Computed values

DFT (r2SCAN) predicts that calcium lutetium beryllium boride (CaLuBe2B2) (P-6m2) has a density of 5.06 g/cm^3, a formation energy ΔEcp relative to the most competing phases of 360 meV atom⁻¹, an E_coh of 4.46 eV/atom and a density of states at the Fermi energy of 0.44 per eV per atom.
DFT (PBEsol) predicts that hafnium tungsten boride (HfWB4) (Immm) has a density of 12.31 g/cm^3 and a density of states at the Fermi energy of 0.26 per eV per atom.
r²SCAN+rVV10 predicts that Sr3As8P6 (P21/c) has a density of 4.13 g/cm^3, a formation energy ΔEcp relative to the most competing phases of 53 meV atom⁻¹ and an E_coh of 3.53 eV/atom.
DFT (r2SCAN) predicts that LiIn2AlF6 (Fm-3m) has a density of 4.69 g/cm^3, a formation energy ΔEcp relative to the most competing phases of 90 meV atom⁻¹ and an E_coh of 4.38 eV/atom.
DFT (r2SCAN) predicts that Li5MgGaAl intermetallic (R3m) has a density of 1.89 g/cm^3, a formation energy ΔEcp relative to the most competing phases of 30 meV atom⁻¹, an E_coh of 2.17 eV/atom and a density of states at the Fermi energy of 0.33 per eV per atom.
DFT (PBEsol) gives LuCuSn (P63mc) a density of 9.97 g/cm^3 and a density of states at the Fermi energy of 0.14 per eV per atom.
r²SCAN+rVV10 gives barium thallium arsenide (BaTl4As2) (Cmmm) a density of 8.88 g/cm^3, a formation energy ΔEcp relative to the most competing phases of 2 meV atom⁻¹, an E_coh of 2.96 eV/atom and a density of states at the Fermi energy of 0.33 per eV per atom.
DFT (r2SCAN) predicts that Fe2VGa intermetallic (Fm-3m) has a density of 7.93 g/cm^3, a formation energy ΔEcp relative to the most competing phases of 16 meV atom⁻¹, an E_coh of 4.37 eV/atom and a density of states at the Fermi energy of 0.35 per eV per atom.
r²SCAN+rVV10 predicts that RbSn2F5 (I4/mmm) has a density of 5.09 g/cm^3, a formation energy ΔEcp relative to the most competing phases of 11 meV atom⁻¹ and an E_coh of 4.15 eV/atom.
DFT (r2SCAN) predicts that BaBr2Cl4 (P2/m) has a density of 3.13 g/cm^3 and an E_coh of 2.68 eV/atom.
DFT (r2SCAN) predicts that cinnabar HgTe (P3121) has a density of 8.32 g/cm^3, a formation energy ΔEcp relative to the most competing phases of 34 meV atom⁻¹ and an E_coh of 1.53 eV/atom. Experimentally, HgTe (F-43m) has a density of 8.081 g/cm³ (single crystal, 290 K) and a cohesive energy of 1.53 eV per atom (heats of formation).
r²SCAN+rVV10 predicts that potassium indium oxide (KInO2) (R-3m) has a density of 5.40 g/cm^3, a formation energy ΔEcp relative to the most competing phases of -136 meV atom⁻¹ and an E_coh of 4.20 eV/atom.
DFT (PBE) gives barium lanthanum germanide (Ba3La2Ge3) (P63/mcm) a density of 5.34 g/cm^3, a formation energy ΔEcp relative to the most competing phases of 123 meV atom⁻¹, an E_coh of 3.69 eV/atom and a density of states at the Fermi energy of 0.37 per eV per atom.
DFT (r2SCAN) gives cesium chloride (CsCl3) (R-3m) a density of 3.07 g/cm^3, a formation energy ΔEcp relative to the most competing phases of 8 meV atom⁻¹ and an E_coh of 2.39 eV/atom.
DFT (r2SCAN) gives cubic perovskite BaNbO3 a density of 6.70 g/cm^3, a formation energy ΔEcp relative to the most competing phases of -21 meV atom⁻¹ and an E_coh of 6.51 eV/atom.
r²SCAN+rVV10 gives IInS4Sb2 (C2/m) a density of 5.00 g/cm^3, a formation energy ΔEcp relative to the most competing phases of 35 meV atom⁻¹ and an E_coh of 3.21 eV/atom.
DFT (r2SCAN) predicts that lithium mercury telluride (Li2Hg2Te3) (Imm2) has a density of 6.26 g/cm^3, a formation energy ΔEcp relative to the most competing phases of 37 meV atom⁻¹ and an E_coh of 2.15 eV/atom.
r²SCAN+rVV10 gives barium titanium sulfide (Ba3TiS5) (Pnma) a density of 4.09 g/cm^3, a formation energy ΔEcp relative to the most competing phases of 10 meV atom⁻¹ and an E_coh of 5.21 eV/atom.
r²SCAN+rVV10 gives calcium yttrium selenide (CaY2Se4) (I-42d) a density of 5.34 g/cm^3, a formation energy ΔEcp relative to the most competing phases of 34 meV atom⁻¹ and an E_coh of 5.30 eV/atom. In the lab, CaY2Se4 (Yb3Se4 type) shows a density of 4.47 g/cm³ (X-ray).
r²SCAN+rVV10 predicts that rubidium thallium iodide (RbTl3I4) (Pm-3m) has a density of 5.75 g/cm^3, a formation energy ΔEcp relative to the most competing phases of 20 meV atom⁻¹ and an E_coh of 2.66 eV/atom.
DFT (r2SCAN) gives Co2NiBe3 intermetallic (P-3m1) a density of 6.62 g/cm^3, a formation energy ΔEcp relative to the most competing phases of -2 meV atom⁻¹, an E_coh of 4.55 eV/atom and a density of states at the Fermi energy of 0.40 per eV per atom.
DFT (r2SCAN) predicts that K2LiGaF6 (P4/mmm) has a density of 3.51 g/cm^3, a formation energy ΔEcp relative to the most competing phases of 50 meV atom⁻¹ and an E_coh of 4.21 eV/atom.
r²SCAN+rVV10 gives strontium gold telluride (Sr5Au4Te3) (P-3m1) a density of 7.15 g/cm^3, a formation energy ΔEcp relative to the most competing phases of 28 meV atom⁻¹, an E_coh of 4.08 eV/atom and a density of states at the Fermi energy of 0.09 per eV per atom.
DFT (r2SCAN) predicts that barium tantalum niobium oxide (BaTa2Nb2O6) (P4/mmm) has a density of 9.05 g/cm^3, a formation energy ΔEcp relative to the most competing phases of 10 meV atom⁻¹, an E_coh of 7.03 eV/atom and a density of states at the Fermi energy of 0.18 per eV per atom.